Calculated properties

When a neutral As-site vacancy in CuAu-ordered AlGaAs2 (space group P-4m2, No. 115) (32-atom cell, μi = μi(pure element)) is calculated with PBE, the formation energy E_f is 3.61 eV.
We ran PBEsol on the (100) surface of ZrO2 (space group P42/nmc) (7.2 Å film) and found that its ionisation energy is 5.88 eV.
Experiment gives MnPd2 (Pnma) an ordered moment of 4 μB (orthorhombic, powder, for Mn, sample with 32 at% Mn, neutron diffraction). We ran PBEsol on MnPd2 (space group Pnma, No. 62) and found that its mean density of states in a window of roughly ±0.4 eV centred on EF is 0.549 states/eV per atom and its highest spin magnetic moment among all atomic sites is 3.737 Bohr magnetons.
We ran PET-OMAD-S (machine-learned potential) on NbMo (010) (space group Cmmm, No. 65) (9.1 Å thick) and found that its surface energy σ is 2.55 J/m².
We ran PBEsol on Ta4WC5 (010) (space group Immm, No. 71) (4.4 Å thick) and found that its mean nearest-neighbour distance is 2.136 Å, its vertical distance between the film's topmost and bottommost nuclei is 2.423 Å and its shortest interatomic distance is 2.086 Å.
When neutral antisite Ge on the Pt sublattice (site 5 of 6) in Pt8Ge3Si5 (space group Cm, No. 8) (supercell of 32 atoms) is calculated with r2SCAN, the mean density of states in a window of roughly ±0.4 eV centred on EF is 0.270 states/eV per atom.
In the lab, SiO2 (amorphous) shows an ionisation energy of 9.4 eV. We ran PBE on the (001) surface of alpha-cristobalite SiO2 (space group P41212) (8.8 Å film) and found that its ionisation energy is 8.11 eV.
When a free-standing 2D crystal of SnSTe (space group Pm, No. 6) (1L) is calculated with LDA (remark: doubtful), the vacuum work function is 5.73 eV.
When ZrSnS4 (space group P2/m, No. 10) is calculated with HSE06, the calculated Eg is 0.48 eV.
When Si4C (100) (space group I-4m2, No. 119) (7.0 Å thick) is calculated with PBEsol, the mean density of states in a window of roughly ±0.2 eV centred on EF is 0.192 states/eV per atom.
We ran PET-OMat-S (machine-learned potential) on NbVN2 (space group P-6) and found that its isotropic shear modulus μ (Hill approximation) is 149.1 GPa, its VRH-averaged elastic modulus E is 382.5 GPa, its elastic modulus C11 is 465.9 GPa, its elastic modulus C12 is 226.8 GPa, its elastic modulus C13 is 169.2 GPa and its elastic modulus C33 is 581.7 GPa.
We ran PBEsol on a neutral Al-site vacancy (site 1 of 2) in Ga2AlSb3 (space group P3m1, No. 156) (supercell of 36 atoms) and found that its average outward displacement of the defect's nearest neighbors is -0.367 Å and its maximum atomic displacement in the host lattice is 0.370 Å.